Calculated properties

Calculations on ZnO in P63/mmc with PBEsol+D3(BJ) yield a total energy with respect to the P42/mnm structure of 261.6 meV/atom.
Calculations on CrBr2 in P-3m1 with LDA (remark: doubtful: it includes the strain energy of another functional's geometry) yield a total energy with respect to the P42/mnm structure of 25.84 meV/atom.